r2SCAN meta-GGA run on Ga8AlInAs2P8 [#5] finished: density ρ = 4.288 g cm⁻³, mean nearest-neighbor separation = 2.383 Å, a = 5.538 Å, cell length b = 27.71 Å, cell parameter along the c axis = 5.536 Å, conventional unit-cell parameter β = 90.01 °
DFT (PBEsol) run on Cd3Zn2S4Te [#5], gold at the cadmium position (Au_{Cd}) (site 1 of 3), on 1 of 9 sublattice sites (remark: doubtful) finished: M_tot per cell = 0.500 μB, maximum site-projected spin moment = 0.085 μB
DFT (PBEsol) run on Ti-Ir-Ga compound TiIr2Ga [#123], scandium at the titanium position (Sc_{Ti}), on 1 of 8 sublattice sites finished: substitution energy = -0.57 eV
r²SCAN+rVV10 run on Tl5InS4 [C2/m], sheet, 1 layer finished: enthalpy of formation = -0.46 eV atom⁻¹